First-principles data

4H-SiC in P6<sub>3</sub>mc, Be–O complex (Be<sub>Si</sub>–O<sub>i</sub>), 4H host, nearly Cs-symmetric S = 1/2 center at the silicon k site, net charge -1 by PBEsol on HSE06 geometries -> combined contribution of all beryllium atoms to the net spin magnetisation 0.01 electrons, combined contribution of all carbon atoms to the net spin magnetisation 0.80 electrons, combined contribution of all oxygen atoms to the net spin magnetisation 0.09 electrons, combined contribution of all silicon atoms to the net spin magnetisation 0.10 electrons